Simulation summary

r2SCAN run on Sc5NS4 (I4/m) finished: shear modulus = 67.6 GPa, elastic modulus (E) = 167 GPa, Poisson ratio (ν) = 0.24, density = 3.69 g/cm3, B = 106 GPa, A^U = 0.32
r2SCAN run on tetragonal FePd2 (I4/mmm) finished: shear modulus = 41.6 GPa, elastic modulus (E) = 115 GPa, Poisson ratio (ν) = 0.39, density = 10.4 g/cm3, B = 169 GPa, A^U = 5.8
r2SCAN run on Cu2ZrGa (Fm-3m) finished: shear modulus = 44.3 GPa, elastic modulus (E) = 120 GPa, Poisson ratio (ν) = 0.36, density = 8.10 g/cm3, B = 142 GPa, A^U = 0.87
r2SCAN run on orthorhombic La3Au4Zn2 (Amm2) finished: shear modulus = 23.2 GPa, elastic modulus (E) = 63.3 GPa, Poisson ratio (ν) = 0.37, density = 10.5 g/cm3, B = 78.7 GPa, A^U = 0.53
r2SCAN run on monoclinic La2MnScS6 (P2_1/c) finished: shear modulus = 34.8 GPa, elastic modulus (E) = 90.5 GPa, Poisson ratio (ν) = 0.30, density = 4.31 g/cm3, B = 74.9 GPa, A^U = 0.34
r2SCAN+rVV10 run on cubic CuMn5Te8 (F-43m) finished: shear modulus = 14.1 GPa, elastic modulus (E) = 39.0 GPa, Poisson ratio (ν) = 0.38, density = 6.06 g/cm3, B = 54.5 GPa, A^U = 0.55
r2SCAN run on tetragonal YRh2Sn (I4/mmm) finished: shear modulus = 59.1 GPa, elastic modulus (E) = 157 GPa, Poisson ratio (ν) = 0.32, density = 9.53 g/cm3, B = 149 GPa, A^U = 0.53
r2SCAN+U run on KNaV4O9·2H2O (C2/c) finished: shear modulus = 23.6 GPa, elastic modulus (E) = 61.1 GPa, Poisson ratio (ν) = 0.29, density = 2.77 g/cm3, B = 43.0 GPa, A^U = 2.1
r2SCAN run on monoclinic La2ScAlO6 (P2_1/c) finished: shear modulus = 97.0 GPa, elastic modulus (E) = 246 GPa, Poisson ratio (ν) = 0.27, density = 6.12 g/cm3, B = 177 GPa, A^U = 0.08
r2SCAN run on hexagonal Cr2P (P-62m) finished: shear modulus = 77.3 GPa, elastic modulus (E) = 187 GPa, Poisson ratio (ν) = 0.21, density = 5.66 g/cm3, B = 104 GPa, A^U = 0.11
r2SCAN run on orthorhombic YRhSi2 (Cmcm) finished: shear modulus = 42.2 GPa, elastic modulus (E) = 114 GPa, Poisson ratio (ν) = 0.36, density = 5.83 g/cm3, B = 131 GPa, A^U = 0.32
r2SCAN+rVV10 run on tetragonal Sr4YSe5 (I4/m) finished: shear modulus = 34.6 GPa, elastic modulus (E) = 85.3 GPa, Poisson ratio (ν) = 0.23, density = 4.85 g/cm3, B = 53.5 GPa, A^U = 0.98
r2SCAN run on D023 TiAl3 (I4/mmm) finished: shear modulus = 94.0 GPa, elastic modulus (E) = 222 GPa, Poisson ratio (ν) = 0.18, density = 3.44 g/cm3, B = 116 GPa, A^U = 0.09; vs measured: TiAl3 (D0_22, I4/mmm): density = 3.45 g/cm³; TiAl3 (DO_22, I4/mmm): Young's modulus = 216 GPa (298 K); TiAl3 (tI8, I4/mmm): shear modulus = 93 GPa (polycrystal, average of single-crystal constants), bulk modulus = 105.6 GPa (polycrystal, average of single-crystal constants)
r2SCAN run on monoclinic SrCaLaSbO6 (Pc) finished: shear modulus = 65.9 GPa, elastic modulus (E) = 169 GPa, Poisson ratio (ν) = 0.29, density = 5.70 g/cm3, B = 132 GPa, A^U = 0.16
r2SCAN+rVV10 run on monoclinic CH3N4NaO2 (P2_1/c) finished: shear modulus = 14.0 GPa, elastic modulus (E) = 36.4 GPa, Poisson ratio (ν) = 0.30, density = 1.97 g/cm3, B = 27.0 GPa, A^U = 3.6
r2SCAN run on FeCo5 (C2/m) finished: shear modulus = 79.6 GPa, elastic modulus (E) = 211 GPa, Poisson ratio (ν) = 0.33, density = 8.83 g/cm3, B = 205 GPa, A^U = 2.9
r2SCAN run on orthorhombic VCrCoPt (Pmmm) finished: shear modulus = 84.4 GPa, elastic modulus (E) = 211 GPa, Poisson ratio (ν) = 0.25, density = 11.1 g/cm3, B = 135 GPa, A^U = 1.3
r2SCAN run on cubic PrOs2 (Fd-3m) finished: shear modulus = 14.3 GPa, elastic modulus (E) = 41.9 GPa, Poisson ratio (ν) = 0.47, density = 15.2 g/cm3, B = 205 GPa, A^U = 6.8
r2SCAN run on monoclinic Sr2InIrO6 (P2_1/c) finished: shear modulus = 62.5 GPa, elastic modulus (E) = 166 GPa, Poisson ratio (ν) = 0.33, density = 7.31 g/cm3, B = 158 GPa, A^U = 0.13
r2SCAN+U run on rhombohedral CuCoO3 (R-3) finished: shear modulus = 122 GPa, elastic modulus (E) = 310 GPa, Poisson ratio (ν) = 0.27, density = 6.31 g/cm3, B = 227 GPa, A^U = 0.09
r2SCAN+U run on Magnéli phase Ti9O17 finished: shear modulus = 98.2 GPa, elastic modulus (E) = 254 GPa, Poisson ratio (ν) = 0.29, density = 4.23 g/cm3, B = 203 GPa, A^U = 0.50
r2SCAN run on monoclinic Ba3Zn2Sn4 (C2/m) finished: shear modulus = 28.4 GPa, elastic modulus (E) = 68.5 GPa, Poisson ratio (ν) = 0.21, density = 5.71 g/cm3, B = 37.9 GPa, A^U = 0.23
r2SCAN run on tetragonal Sc2PdPt3Si4 (P-4m2) finished: shear modulus = 32.9 GPa, elastic modulus (E) = 92.6 GPa, Poisson ratio (ν) = 0.41, density = 9.14 g/cm3, B = 159 GPa, A^U = 1.6
r2SCAN run on monoclinic Ba2AgIn2 (C2/m) finished: shear modulus = 15.0 GPa, elastic modulus (E) = 38.8 GPa, Poisson ratio (ν) = 0.29, density = 6.20 g/cm3, B = 30.0 GPa, A^U = 1.1